First-principles data

[r²SCAN+U] CrPa(PO4)2 [C2/m]: net magnetic moment = 0.4 μB per atom
[DFT (r2SCAN)] Nb4SiC2 [Cmcm]: elastic constant (C44) = 100 GPa, elastic constant (C55) = 161 GPa, elastic constant (C66) = 183 GPa